Computed values

Within r²SCAN, one impact of a neutral 50 eV Kr atom on pristine Si(100) in the p(2×2) asymmetric-dimer structure (at normal incidence, lateral offsets 1.79 Å from Si at the top and 0.84 Å from Si 1.4 Å down from the top, surface at 0 K) (remark: not checked against measurements; a longer run might end differently; not converged with the k-mesh; one trajectory, not a mean) is found to have a post-impact energy of the relaxed slab and all species leaving it, kinetic energy excluded, with respect to the original slab and the isolated projectile of 9.20 eV.
One impact of a neutral 25 eV Ar atom on α-quartz SiO2(0001) with 9.7 geminal silanols per nm² plus 2.8 HF per nm² (incident along the normal, on a line that passes 1.49 Å from H 2.4 Å above the top and 1.65 Å from O 1.6 Å above the top, slab at 0 K) was studied in PBEsol on r2SCAN geometries (remark: not checked against measurements; a longer run might end differently; one trajectory, not a mean), where its post-impact energy of the relaxed slab and all species leaving it, kinetic energy excluded, with respect to the original slab and the isolated projectile equals 1.54 eV.
One impact of a neutral 25 eV Ar atom on β-Si3N4 (0001) surface with NH2 and NH coverages of 6.0 and 6.0 nm⁻², loaded with 5.3 nm⁻² HCl (0° incidence (along the normal), aimed 0.1 Å from the top Si atom, passing an H 4.1 Å above the top at 1.22 Å and another H 3.1 Å above the top at 0.33 Å, slab temperature 0 K) was studied in RPBE on r2SCAN geometries (remark: not checked against measurements; a longer run might end differently; an atom too slow to escape was removed all the same; one trajectory, not a mean), where its post-impact energy of the relaxed slab and all species leaving it, kinetic energy excluded, with respect to the original slab and the isolated projectile equals 4.93 eV.
Within r2SCAN+rVV10 on r2SCAN geometries, one impact of a neutral 25 eV Xe atom on Mo(110) with 0.5 ML O in threefold hollows, (2×1) (0° incidence (along the normal), aimed 0.1 Å from the top Mo atom, passing an O 1.1 Å above the top at 1.77 Å and another O 1.1 Å above the top at 1.78 Å, slab temperature 0 K) (remark: not checked against measurements; one trajectory, not a mean) is found to have a post-impact energy of the relaxed slab and all species leaving it, kinetic energy excluded, with respect to the original slab and the isolated projectile of 0.43 eV.
One impact of a neutral 75 eV Ar atom on monolayer MoS2 (normal-incidence trajectory aimed 0.1 Å off the highest atom (S), 0.10 Å from S at the top and 1.73 Å from Mo at depth 1.6 Å below the top, slab at 0 K) was studied in r²SCAN (remark: not checked against measurements; a longer run might end differently; one trajectory, not a mean), where its post-impact energy of the relaxed slab and all species leaving it, kinetic energy excluded, with respect to the original slab and the isolated projectile equals 5.81 eV.
Within PBEsol on r2SCAN geometries, one impact of a neutral 50 eV Ar atom on unsupported monolayer h-BN (incident at 30° from the normal, on a line that passes 1.01 Å from N at the top and 0.24 Å from B at the top, slab at 0 K) (remark: not checked against measurements; one trajectory, not a mean) is found to have a post-impact energy of the relaxed slab and all species leaving it, kinetic energy excluded, with respect to the original slab and the isolated projectile of 17.03 eV.
Within PBEsol on r2SCAN geometries, one impact of a neutral 25 eV Ar atom on monolayer WSe2 (normal-incidence trajectory aimed 0.1 Å off the highest atom (Se), 0.10 Å from Se at the top and 1.81 Å from W at depth 1.7 Å below the top, slab at 0 K) (remark: not checked against measurements; one trajectory, not a mean) is found to have a post-impact energy of the relaxed slab and all species leaving it, kinetic energy excluded, with respect to the original slab and the isolated projectile of 5.95 eV.
Within RPBE on r2SCAN geometries, one impact of a neutral 25 eV Ar atom on unpassivated a-InGaZnO4 (normally incident, offset 0.1 Å from the centre of the widest interatomic gap at the top, straight-line path 1.13 Å from the O 1.8 Å below the top and 1.83 Å from the Zn 2.4 Å below the top, Ts = 0 K) (remark: not checked against measurements; one trajectory, not a mean; a learned potential made the glass) is found to have a post-impact energy of the relaxed slab and all species leaving it, kinetic energy excluded, with respect to the original slab and the isolated projectile of 1.84 eV.